Within DD-PBE0 on HSE06 geometries, the Va_N–Va_Al complex in 2H-aluminum nitride (charge -1, spin 1/2, about Cs symmetry, nucleus: Al with 4 N at 1.85 to 1.91 Å, 3.03 Å from the atom with the most spin, mean of 2 alike) is found to have a ²⁷Al quadrupolar coupling constant of -3.40 MHz and a net unpaired spin inside the atomic Voronoi polyhedron of 0.005 electrons. V_Al-V_Ta divacancy in tetragonal tantalum trialuminide [I4/mmm] (D0_22 structure) was studied in DFT (PBEsol) (remark: the same calculation in r2SCAN missed its lab check on diffusion in compounds), where its effective defect formation energy in the stoichiometric compound at 300 °C equals 2.79 eV. Within DFT (r2SCAN), an O atom (neighbours Zn at 1.91 Å (which has 4 O), Zn at 2.01 Å (3 O), Zn at 2.05 Å (4 O), Zn at 2.19 Å (4 O); 3.65 Å from the defect) at an O vacancy holding one H (charge 0; as H on metal; the missing O was bonded to 2 Ga and 2 Zn; nearest metals Ga at 1.8 Å, Zn at 2.6 Å, Zn at 2.8 Å, Zn at 3.3 Å and Ga at 3.4 Å) in amorphous Ga-Zn oxide (Ga:Zn = 1:2) (remark: not checked against measurements; a learned potential made the glass; this form is never the stable one in HSE06) is found to have a contact hyperfine parameter for O-17 of -45.0 MHz, a smallest-magnitude principal component of the oxygen-17 hyperfine interaction of -31.2 MHz, an intermediate-magnitude principal component of the oxygen-17 hyperfine interaction of -31.2 MHz and an oxygen-17 principal hyperfine parameter A of largest magnitude of -72.4 MHz. Within rev-vdW-DF2, the band of the torsion of OH bonded to Zn (4 modes per cell) on hydroxylated wurtzite ZnO(101̄0) slab bearing 3.0 terminal OH groups, 3.0 bridging OH groups and 3.0 H₂O molecules per square nanometer (cell covering 1.3 square nanometres) (remark: such values missed their lab check in r2SCAN+rVV10) is found to have an intensity-weighted mean harmonic frequency of 443 cm-1. A Ga atom (bonded to 4 O; 3.34 Å from the defect) at interstitial H (charge +1; as a hydroxyl; nearest metals Ga at 2.4 Å, In at 2.6 Å, Zn at 2.8 Å, Ga at 3.2 Å and Zn at 3.3 Å) in amorphous InGaZnO4 of low density (4.75 g/cm³) was studied in LAK on r2SCAN geometries (remark: such values missed their lab check; a learned potential made the glass), where its C_Q(⁷¹Ga) equals 16.7 MHz. the gas-phase ligand exchange MoO2Cl2 + SiH2Cl2 → MoH(O)2Cl + SiHCl3 was studied in ωB97M-V//ωB97X-D3(BJ) (remark: not checked against measurements), where its ΔH_r(T = 298 K) equals 25.5 kJ/mol, its ΔG_rxn (100 °C, 1 bar) equals 24.0 kJ/mol, its ΔG_rxn (200 °C, 1 bar) equals 23.5 kJ/mol, its ΔG_rxn (300 °C, 1 bar) equals 23.0 kJ/mol and its ΔG_rxn (400 °C, 1 bar) equals 22.4 kJ/mol. Within hybrid DFT (HSE06), Cᵢ in m-zirconium dioxide (charge +1, spin 1/2, about C1 symmetry, nucleus: Zr with 7 O at 2.08 to 2.24 Å and 1 C at 2.39 Å, 2.39 Å from the atom with the most spin) (remark: this charge is never the stable one) is found to have an atomic f spin population ρ_f (PAW sphere) of 0.002 electrons. Within harmonic transition-state theory on RPBE//rev-vdW-DF2, N₂O(ads) → N₂(ads) + O(ads) on the Rh(111) surface (remark: the reactant is unbound in this method, so this means little) is found to have a lg(k_fwd/s⁻¹) at 200 °C of 12.1, a lg(k_fwd/s⁻¹) at 300 °C of 12.4 and a lg(k_fwd/s⁻¹) at 400 °C of 12.6. Mg_As in monoclinic arsenic selenide [C2/m] (Wyckoff position 4i, 6-fold coordinated by Se, average bond length 2.68 Å) was studied in hybrid DFT (HSE06) (remark: a charge may not be stable; a further charge may be stable; this method missed its lab check), where its maximum stable charge state, q_max equals 1 e and its lower limit of the stable charge states equals -1 e. Within transition-state theory on rev-vdW-DF2//r2SCAN+rVV10, Mo(C6H6)2 adsorbed on a full inhibitor layer of (dimethylamino)trimethylsilane (bound by SiMe3(NMe2) → SiC5H14N* + ½ H2; 2.0 per nm²) on W(110) (clean surface) (supercell area 1.48 nm², p_gas = 10 Pa) (remark: not checked against measurements; a structure isn't fully relaxed; it binds more strongly between the inhibitors; rates may be too high at low temperature; the adsorbed precursor has a lower state, perhaps behind a barrier; with estimated vibrations) is found to have a log10 θ_eq of the intact molecule at 250 °C, neglecting reactions of -9.0. (dimethylamino)trimethylsilane adsorbed on Co(0001) (clean surface) (cell footprint 0.84 nm²) was studied in transition-state theory on r2SCAN+rVV10, where its Arrhenius E_des for intact molecular desorption at 250 °C equals 1.01 eV, its log10 of the desorption prefactor of the molecularly adsorbed species in s⁻¹ at 250 °C equals 18.4, its lg(k_des/s⁻¹), molecular desorption, T = 150 °C equals 6.3, its lg(k_des/s⁻¹), molecular desorption, T = 250 °C equals 8.7, its lg(k_des/s⁻¹), molecular desorption, T = 350 °C equals 10.2 and its lg(k_des/s⁻¹), molecular desorption, T = 450 °C equals 11.3. Co_V in hexagonal vanadium aluminum carbide [P6₃/mmc] was studied in optB86b-vdW on r2SCAN geometries, where its atomic magnetic moment of cobalt equals 0.0 Bohr magnetons. Within HSE06 ΔSCF, the mean line of the regular Si atoms inside the amorphous SiO2 in a stack of 4H-SiC with a nitrided SiO₂ dielectric on its polar faces (remark: one small model of the interface; the frozen core made Si's shifts 12% too large in test molecules; includes this model's interface dipole) is found to have an E_B − ⟨E_B⟩ for Si 2p (average taken inside the 4H-SiC) of 2.66 eV. Nb–O hydrolysis (cluster: NbO(OH)₂-ONbO(OH)₂, model for: Nb₂O₅, reagent and solvent: water) (hydrolysis pathway, in pure water, 3 extra water molecules treated explicitly) was studied in r2SCAN-D4/SMD//B3LYP-D4 (remark: this method missed its lab check; the metal has fewer neighbors than in many solids, so may react far more easily than its film; the metal may hold too few waters; ωB97M-V's barriers on metals are below measured ones; forms with a further bridge, which can be much lower, were left out), where its overall free-energy barrier ΔG‡ (25 °C, largest climb from the reactants or any earlier minimum) equals 46.5 kJ/mol and its log10 of the pseudo-first-order Eyring rate constant per bond in s⁻¹ at 25 °C in pure water equals 4.7. Within transition-state theory on r2SCAN+rVV10, the etch step (*N)2SiF2 + CH3F(g) → (*N)SiF3 + *N(CH3) (CH3F breaking the Si-N back bond; once the site has reacted with 1 HF) on amorphous Si3N4 with 4.3 F and 4.3 NH per nm² (at the Si that starts bonded to F at 1.58, F at 1.58, N at 1.72 and N at 1.74 Å, whose 1.72 Å bond breaks, 1.16 nm² cell) (remark: this method missed its lab check on barriers; its edge-sharing tetrahedra may be unusually reactive; one patch of a glass that a learned potential made; one site of one small amorphous model; the surface is metastable, as it has a lower form) is found to have a base-10 logarithm of the reaction rate in s⁻¹ per unoccupied site, starting from the gaseous reactant at 1 Torr and 25 °C of -37.8, a base-10 logarithm of the reaction rate in s⁻¹ per unoccupied site, starting from the gaseous reactant at 1 Torr and 250 °C of -20.7, a base-10 logarithm of the reaction rate in s⁻¹ per unoccupied site, starting from the gaseous reactant at 1 Torr and 600 °C of -11.3, a log10(k/s⁻¹) for barrier crossing from the adsorbed state at 25 °C of -34.4, a log10(k/s⁻¹) for barrier crossing from the adsorbed state at 250 °C of -14.9 and a log10(k/s⁻¹) for barrier crossing from the adsorbed state at 600 °C of -4.5. Within B3LYP-D4/C-PCM, transition state 3 for aqueous-phase rupture of the Si–N bond by OH⁻ in a Si(NHSiH₃)₂(NH₂)-NH₂ cluster representing silicon nitride (3 further explicit waters, etchant at 1 mol/L, associative path; at this point: Si-N breaks) is found to have a r(Si–N_leaving) of 2.374 Å and an imaginary frequency magnitude of 82 cm-1.